r²SCAN+rVV10//rev-vdW-DF2 gives the reaction Ru(acac)2(CO)* → Ru(acac)2* + CO* on Ru(10-11) (acac: acetylacetonate) (remark: this method puts whole depositions too far uphill) a reaction energy E_rxn, non-interacting separate adsorbates of 0.02 eV.

rev-vdW-DF2 gives the dissociation of adsorbed Mo(CH2CHCH2) into adsorbed Mo(CH2CCH2) and H on Mo(111) (remark: this method puts whole depositions too far uphill) a reaction energy E_rxn, non-interacting separate adsorbates of -0.04 eV.